Calculated properties

## Mg$_{6}$Ge$_{2}$C$_{3}$ in Immm
HSE results
calculated direct band gap: 0.86 eV
mass per unit volume: 2.69 g/cm^3

## ZnAl$_{3}$SiN$_{5}$ in P222$_{1}$
r²SCAN results
ε(0): 8

## Mg$_{2}$AgB$_{2}$ in R-3m, (01-15) face
r²SCAN results
specific surface energy: 1.2 J/m^2

## HgCd2ZnSe4 in I-4
r2SCAN+rVV10 results
formation enthalpy: -0.6 eV/atom

## Ti$_{6}$CoBi$_{2}$ in P-62m
GGA-PBEsol results
net spin moment: 0.0 μ_B/atom

## FeCoSi$_{2}$ in P2$_{1}$, double counting: fixed, bands: pbesol, kelvin: 600, wavelength: 5000
PBEsol+DMFT at 600 K with a fixed double counting, paramagnetic, from the conductivity under 0.5 eV results
ħω_p (DMFT, σ(ω) integrated from 0 to 0.5 eV): 2.54 eV

## GeSbSe in Pnna
r2SCAN+D4 results
calculated direct band gap: 1.43 eV

## YScO3 in P63cm, temperature: 300
Boltzmann equation in the hybrid HSE06 results
direction-averaged lattice thermal conductivity κ$_{lat}$ at room temperature from the HSE06 phonon BTE: 10.83 W/m-K
lowest principal lattice thermal conductivity (LTC) at room temperature from an HSE06 phonon BTE calculation: 10.44 W/m-K
ratio of maximum to minimum directional lattice thermal conductivity at room temperature from the Boltzmann transport equation with HSE06: 1.06
mean relative phonon linewidth at room temperature (BTE, HSE06): 1.85 %
off-diagonal share of the lattice thermal conductivity at room temperature in an HSE06 BTE calculation: 7.13 %
experiment: YScO3 (cubic sesquioxide, Ia-3): thermal conductivity = 4.1 W/(m K) (single crystal, undoped)

## Co2Al5 in P63/mmc
r²SCAN results
compression modulus: 139 GPa

## ZnAlSbTe in R3m
HSE results
net spin moment: 0.0 μ_B/atom

## Ga$_{2}$GeSe in Pna2$_{1}$, start: r²SCAN, carriers: electrons
G0W0 from r2SCAN, with spin-orbit coupling where it matters, averaged at 300 K, over all directions results
mean G₀W₀ electron effective mass: 0.07 m_e

## BiSe2 in C2/m
HSE06, with r2SCAN's spin-orbit correction results
calculated photodiode band gap: 0.77 eV

## CuFe$_{4}$AlS$_{8}$ in F-43m, (110) face
r²SCAN results
specific surface energy: 0.6 J/m^2

## FeV$_{3}$O$_{8}$ in Amm2
r2SCAN+U results
highest magnetic moment on any atom: 3.92 μB
saturation magnetization: 0.00 T
energy change from FM to the most stable non-FM ordering: -31 meV per magnetic atom

## CsGaP in P4$_{2}$/mcm
HSE results
calculated direct band gap: 1.64 eV

## (O$_{2}$)NbF$_{6}$ in Immm, (114) face
r2SCAN+rVV10 results
remark: perhaps lowered by a distortion
specific surface energy: 0.1 J/m^2

## Li$_{2}$Ba$_{3}$Te$_{2}$F$_{4}$ in I4/mmm, (103) face
r²SCAN results
specific surface energy: 0.5 J/m^2

## Ga$_{2}$GeS in I-42d
HSE results
calculated direct band gap: 1.47 eV
mass per unit volume: 4.55 g/cm^3
decomposition energy ΔE$_{d}$ (compound minus competing phases): 20 meV atom⁻¹

## LiZrPtIn in F-43m
r2SCAN+rVV10 results
mass per unit volume: 9.93 g/cm^3
cohesive energy: 4.96 eV/atom

## WMoSe$_{2}$S$_{2}$ in P-6m2, carriers: holes
PBEsol, with HSE06's band energies results
acoustic scattering fraction of the p-type resistivity ρ$_{ac}$/ρ (nearest 5%): 40 %
hole DOS effective mass from the HSE06 band structure: 0.90 m_e

## AcRhC$_{2}$ in P4$_{1}$, temperature: 300
r²SCAN results
phonon thermal conductivity along the c axis at room temperature from r2SCAN Boltzmann transport calculations: 8.73 W/m-K

## BiCdO$_{2}$I in Pnma
HSE06+D3 results
V/N: 22 Å^3/atom

## KSiB$_{3}$ in R-3m, wavelength: 355, thickness: 2000, diameter: 50, bias: 3, gap: HSE06, bands: semilocal
a photodiode's simulation (drift-diffusion, with HSE06's gap and AMSET on r2SCAN's bands) results
bandwidth (BW) as a photodiode: 9.82 GHz
QE at 355 nm: 100 %
efficiency-bandwidth product: 9.82 GHz
saturation current density J$_{sat}$: 567.2 A/cm²

## ReTeS in F-43m
r2SCAN+rVV10 results
calculated bandgap: 0.3 eV

## Y$_{3}$As$_{2}$Se in Immm
GGA-PBEsol results
room-temperature resistivity: 16 micro-ohm cm

## Li$_{3}$Rh in P6$_{3}$/mmc
HSE06, intrinsic part, bands filled at 300 K results
HSE06 SHC: 327 ħ/e S/cm
collinear spin Hall conductivity from HSE06 with spins parallel to the spin current: 24 ħ/e S/cm

## Tl$_{3}$AsS$_{3}$ in R3m
HSE results
calculated direct band gap: 1.50 eV

## ordered Ga$_{0.5}$Al$_{0.5}$Te in R3m
r2SCAN+rVV10 results
mass per unit volume: 4.75 g/cm^3
decomposition energy ΔE$_{d}$ (compound minus competing phases): 2 meV atom⁻¹
cohesive energy: 3.38 eV/atom

## YSeS in P2$_{1}$/c
r²SCAN results
compression modulus: 77 GPa

## K$_{2}$HgZn$_{2}$SiTe$_{6}$ in C2/c, (001) face
r²SCAN results
specific surface energy: 0.2 J/m^2

## Ho2NiGe6 in Cmce, no spin
r²SCAN results
V/N: 19 Å^3/atom

## Ag4AsPSe6 in Cm
r²SCAN results
net spin moment: 0.0 μ_B/atom